First-principles data

[HISS] monoclinic zirconium oxide, point defect Se_O, on O bonded to 4 Zr at 2.21 Å on average, magnetization 1 μB per cell at charge +5 and 0 μB per cell at charge +4 (remark: it has rearranged away from the named sites; one charge is never the lowest (negative U); an unsure charge correction): generalised configuration coordinate offset ΔQ between the +5 and +4 charge states = 2.42 amu^½ Å, largest shift in atomic position between the relaxed +5 and +4 charge states = 0.17 Å
[ωB97M-V/SMD//B3LYP-D4] the aqueous cleavage of the Si-Br bond of Si(SiH3)3-Br (a cluster model of silicon after a halogen's etch) by HO2⁻ (keeping its O-O bond), 3 further explicit waters, etchant at 1 mol/L, associative path (remark: this method missed its lab check; no saddle was found, so a constrained structure stands in for it): Gibbs free energy of the first transition state (Si-O bond formation) relative to the separated reactants at 25 °C = 18.0 kJ mol⁻¹, ΔG(isolated reactants → transition state 2) for cleavage of the Si–Br bond at 25 °C = -66.7 kJ mol⁻¹
[r2SCAN+rVV10] low-cristobalite SiO₂(101) (single-silanol coverage: 4.9 nm⁻²), band of the Si-O stretch of OH bonded to Si (2 modes per cell) at the reacting site after the step Hf-O-H* + GaMe3 → Hf-O-GaMe2* + CH4 (earlier: HfCl4 binds at O-H and loses Cl as HCl, then H2O replaces the grafted group's Cl with OH, releasing HCl (three times)), 1.6 nm² surface cell (remark: the product may have lower forms): mean bond distance of the stretching bonds = 1.614 Å, longitudinal interatomic force constant (Cartesian IFC) of the bond = 28.1 eV/Å², proportion of the band due to the named motion = 73 %
[ωB97M-V/SMD//B3LYP-D4] the aqueous cleavage of the Si-N bond of Si(NHSiH3)F2-NHSiH3 (a cluster model of silicon nitride) by H2PO4⁻, 3 further explicit waters, etchant at 1 mol/L, associative path (remark: this method missed its lab check; ωB97M-V's Si-N barriers are far below those from measured etch rates): ΔG‡(25 °C, largest rise from reactants or any earlier minimum) = 38.1 kJ mol⁻¹, log10 of the per-bond transition state theory rate in s⁻¹ at 25 °C in 1 M etchant = 6.1, log_10 of the per-bond second-order Eyring rate constant (M⁻¹ s⁻¹) at 25 °C in the dilute limit = 6.1
[rev-vdW-DF2] reaction CH3* → CH2* + H* on Si-terminated NiSi2(111) precovered with 5.2 CH3 per nm², supercell area of 1.15 nm²: breaking C-H bond distance at the TS = 1.71 Å, ν_imag of the transition state (magnitude, slab frozen) = 688 cm^-1, net adsorbate charge at the transition state from Bader analysis = -1.04 e, zero-point energy contribution to the forward activation barrier = -0.15 eV
[HSE06 on r2SCAN+rVV10 geometries] AlN (wurtzite), Mg content 12.5% and W content 4.17% of cation sites, zero external stress, random alloy modelled by one Al₄₀Mg₆W₂N₄₈ SQS (remark: this method missed its lab check): calculated E_gap (counting any defect levels) = 2.5 eV
[r2SCAN] cubic metallic rhodium (Rh) [Fm3̄m, #225], (111) cleavage through a layer of substitutional In on Rh sites, 1 In per 4 primitive in-plane unit cells (planar density 4.0 × 10¹⁴ cm⁻²), electrically neutral cell, cleaved between layers initially 2.19 Å apart, In on the relaxed fracture surface (remark: r2SCAN probably overstates the clean faces' magnetism): partial charge on indium from Bader analysis = 0.64 e, minimum In-Rh distance = 2.742 Å, In height above the topmost host atom = 0.54 Å
[r2SCAN] gallium monoarsenide (GaAs), B_Ga-As_Ga pair, charge +2, Cs symmetry, atom: the defect's B, with 4 As as neighbours: highest local vibrational mode (LVM) frequency with only this atom allowed to move = 502 cm^-1, middle principal Einstein frequency of the atom with the rest of the lattice held fixed = 484 cm^-1, Einstein wavenumber along the softest principal axis (all other atoms fixed) = 433 cm^-1
[HSE06 ΔSCF on r2SCAN geometries] monoclinic hafnium dioxide, Fᵢ-La_Hf pair, charge -2, atom: Hf with 7 O at 2.00 to 2.32 Å and 1 F at 2.24 Å, 2.2 Å from the defect (remark: such values missed their lab check, which had only other elements; the frozen core may make Hf's shifts 10 to 20% too large): Hf 4f core-level shift (CLS) referenced to the ideal bulk crystal = -0.40 eV
[RPBE//rev-vdW-DF2] the reaction N2O* → NO* + N* on Ir(111) precovered with 2.9 PF3 per nm², 1.03 nm² cell (remark: the barrier may be too high, as the path starts above the reactants' lowest state; the saddle has no imaginary mode on a rigid slab; an earlier saddle may be higher; the reactant is unbound in this method, so this means little): barrier height from the adsorbed reactant to the transition state = 0.53 eV
[rev-vdW-DF2//r2SCAN+rVV10] LiF(100) surface, ligand transfer F* + BFCl2 → Cl* + BF2Cl, which hands Cl to a top Li atom (originally bonded to 5 F), 1.18 nm² supercell (remark: not checked against measurements): adsorption energy of the reactant in the initial state, negative when bound = -0.73 eV, ΔE (separated reactants → separated products) = -0.22 eV, reaction energy to the adsorbed products, referenced to the separated reactants, excluding desorption = -0.48 eV, E_des of the gaseous product = 0.26 eV
[HSE06] tetragonal SrTiO3 [I4/mcm], F on O's site next to Mg on Ti's site, charge 0, spin 1/2, on the O site with 4 Sr and 2 Ti at a mean 2.49 Å, about C1 symmetry, nucleus: F with 1 Mg at 2.02 Å, 1 Ti at 2.13 Å and 2 Sr at 2.63 Å, part of the defect, 2.84 Å from the atom with the most spin (remark: this charge is never the stable one; some of the distortion may be the host's own): net spin within the atom's Voronoi cell = -0.001 electrons
[r2SCAN ΔSCF] cubic diamond (carbon), Sn_C-B_C pair, charge +1, atom: Sn with 6 C at 1.90 to 2.48 Å and 1 B at 2.01 Å, part of the defect (remark: such values missed their lab check, which had only other elements; one k-point can split like atoms by about 0.3 eV): Sn 3d BE shift referenced to the tin-on-carbon defect with charge 0 = 1.82 eV, Sn 3d BE shift due to initial-state effects, relative to the Sn-on-C defect at q = 0 = 1.89 eV, final-state contribution to the Sn 3d core-level shift relative to Sn on the C site in charge state 0 = -0.07 eV
[r2SCAN+rVV10//rev-vdW-DF2] the reaction Al(N(CH3)2)2(dmap)* → Al(N(CH3)2)2* + dmap* on Al-terminated NiAl(100), dmap: 1-dimethylamino-2-propoxide (remark: the same calculation in rev-vdW-DF2 missed its lab check): barrier height from the adsorbed reactant to the transition state = 0.49 eV, apparent activation barrier, referenced to the gas-phase reactant = -3.06 eV
[r2SCAN] zinc-blende AlAs [F-43m], interstitial H next to interstitial H, charge 0 (remark: such values missed their lab check, which had only other elements; one k-point can split like atoms by about 0.3 eV): ΔEB(Al 2p) relative to the perfect crystal (initial state, mean of 4 atoms 2.5 Å from the defect centre) = 0.06 eV, ΔEB(Al 2p) relative to the perfect crystal (initial state, mean of 4 atoms 4.7 Å from the defect centre) = 0.01 eV
[r2SCAN+rVV10 with HSE06 band edges] Mg3CdTe4 [P-43m], Sc on Cd's site, an ordered alloy, with the pure elements as reservoirs (remark: not checked against measurements): energy of defect formation with the Fermi level at the gap centre = -1.30 eV, favoured charge state with the Fermi energy at the middle of the band gap = 1 e